Calculated properties

| Compound | Symmetry | Method | DMC correction to the cohesive energy [eV atom⁻¹] |
|---|---|---|---|
| monoclinic Sr2P2Se6 | P2_1/c | diffusion Monte Carlo on cohesion (with LDA's fixed nodes, against r²SCAN) | -0.01 |